[optB86b-vdW on r2SCAN geometries] TaB2 (tantalum diboride) in P6/mmm, #191, indium hopping between interstitial positions (remark: not checked against measurements): activation energy for migration within the (001) plane = 2.24 eV, upper limit on the migration energy for diffusion in all three dimensions = 4.92 eV, highest saddle-point energy along the In diffusion path relative to bulk In = 14.54 eV, true interstitial energy above the ground-state configuration on a host lattice site = 0.54 eV, migration barrier for purely interstitial diffusion, without occupying a host lattice site = 4.37 eV
[r²SCAN] ZrC (zirconium carbide) in Fm-3m, #225, silicon hopping between interstitial positions (remark: not checked against measurements): migration energy for three-dimensional diffusion = 2.26 eV, highest saddle-point energy along the Si diffusion path relative to bulk Si = 7.08 eV
[HSE06] wurtzite beryllium oxide, carbon–vacancy pair moving on the oxygen sublattice, path: the lowest for long-range travel within one plane, charge -2 (remark: not checked against measurements): activation energy for migration = 5.37 eV
[RPBE on r2SCAN geometries] Mo (molybdenum) in Im-3m, #229, scandium diffusion via vacancies, substituting for Mo, as a complex with a vacant Mo site (remark: not checked against measurements): migration energy for three-dimensional diffusion = 1.26 eV, maximum saddle-point energy of the dopant-moving jumps, with the lowest dopant–vacancy pair as zero = 0.65 eV, binding energy of the solute–vacancy pair (positive values mean binding) = 0.11 eV
[r²SCAN] PtAl2 (platinum dialuminide) in Fm-3m, #225, silicon diffusion via vacancies, substituting for Al, as a complex with a vacant Al site (remark: not checked against measurements; activation energies built on it missed their lab check): migration energy for three-dimensional diffusion = 1.52 eV, maximum saddle-point energy of the dopant-moving jumps, with the lowest dopant–vacancy pair as zero = 1.52 eV
[GGA-PBEsol] diffusion of the N vacancy along the Σ3 (112)[1-10] symmetric tilt grain boundary in rock-salt TiN (remark: not checked against measurements): migration activation energy E_a,m parallel to [1-10] = 2.38 eV, migration activation energy E_a,m parallel to [11-1] = 3.81 eV, migration barrier along the easiest direction, referenced to bulk = -1.33 eV, migration barrier in the easiest direction minus the bulk's, plus the segregation energy = -1.77 eV
[GGA-PBEsol] diffusion of the interstitial H along the coincidence interface of NiAl(110) with O-terminated α-quartz SiO2(0001), coincidence-site match of 15:8 surface cells, θ = 30°, SiO2 strain 2.9%, 0.8% (remark: the same calculation in r2SCAN missed its lab check; an idealized interface; some host atoms leave their sites in the lowest form): migration activation energy E_a,m parallel to [1-10] = 1.18 eV
[optB86b-vdW on r2SCAN geometries] Ti3SiC2 (titanium silicon carbide) in P6_3/mmc, #194, manganese hopping between interstitial positions (remark: not checked against measurements): activation energy for migration within the (001) plane = 0.87 eV, upper limit on the migration energy for diffusion in all three dimensions = 5.46 eV, highest saddle-point energy along the Mn diffusion path relative to bulk Mn = 2.23 eV
[r²SCAN] AuAl2 (purple plague) in Fm-3m, #225, ruthenium diffusion via vacancies, substituting for Al, as a complex with a vacant Al site (remark: not checked against measurements; an upper bound; activation energies built on it missed their lab check): migration energy for three-dimensional diffusion = 2.55 eV, maximum saddle-point energy of the dopant-moving jumps, with the lowest dopant–vacancy pair as zero = 2.10 eV
[r²SCAN] Zr (zirconium) in P6_3/mmc, #194, palladium hopping between interstitial positions (remark: not checked against measurements; activation energies built on it missed their lab check): migration energy for three-dimensional diffusion = 0.19 eV
[RPBE] WC-type tantalum nitride, sulfur–vacancy pair moving on the nitrogen sublattice, path: the lowest for long-range travel within one plane (remark: not checked against measurements): activation energy for migration = 4.40 eV
[RPBE] diffusion of the interstitial O along the coincidence interface of tetragonal WSi2(110) with Ta-terminated WC-type TaN(0001), matched at 4:9 surface cells, rotated by 0.2°, TaN strained by 3.1% and 2.3% (remark: the same calculation in r2SCAN missed its lab check; an idealized interface): migration activation energy E_a,m parallel to [-111] = 2.29 eV, migration barrier in the plane, perpendicular to [-111] = 2.29 eV, migration barrier along the easiest direction, referenced to bulk = 1.41 eV, migration barrier in the easiest direction minus the bulk's, plus the segregation energy = -2.52 eV
[GGA-PBEsol] rutile germanium dioxide, chromium hopping between interstitial positions, path: the lowest for long-range travel along one line, charge +3 (remark: not checked against measurements): activation energy for migration = 1.61 eV
[r²SCAN] ZrSi2 (zirconium disilicide) in Cmcm, #63, nickel hopping between interstitial positions, lattice parameters ordered b > a > c (remark: not checked against measurements): activation energy for migration within the (010) plane = 3.11 eV, upper limit on the migration energy for diffusion in all three dimensions = 4.47 eV, highest saddle-point energy along the Ni diffusion path relative to bulk Ni = 2.00 eV
[RPBE on r2SCAN geometries] RuSi (ruthenium monosilicide) in Pm-3m, #221, germanium hopping between interstitial positions (remark: not checked against measurements): activation energy for migration within the (100) plane = 0.83 eV, migration energy for three-dimensional diffusion = 0.83 eV, highest saddle-point energy along the Ge diffusion path relative to bulk Ge = 7.73 eV, true interstitial energy above the ground-state configuration on a host lattice site = 0.62 eV, migration barrier for purely interstitial diffusion, without occupying a host lattice site = 0.38 eV
[optB86b-vdW on r2SCAN geometries] MoC in P-6m2, In migration by the vacancy mechanism, on C's site, paired with a vacancy of C (remark: not checked against measurements; an upper bound; activation energies built on it missed their lab check): activation energy for migration within the (001) plane = 2.53 eV, upper limit on the migration energy for diffusion in all three dimensions = 4.45 eV, maximum saddle-point energy of the dopant-moving jumps, with the lowest dopant–vacancy pair as zero = 2.02 eV
[r²SCAN] diffusion of the pair of substitutional Ag and a vacancy on Al sites along the Σ5 (310)[001] symmetric tilt grain boundary in CsCl-type IrAl (remark: not checked against measurements; a path might leave an antisite behind): migration activation energy E_a,m parallel to [1-30] = 5.21 eV, migration barrier along the easiest direction, referenced to bulk = -1.55 eV, migration barrier in the easiest direction minus the bulk's, plus the segregation energy = -2.03 eV